Calculated properties

ordered Ba0.5Ca0.5TiO3 (P4/mmm, No. 123), +1% uniaxial strain along [110] by r2SCAN -> volume 12.2 Å³/atom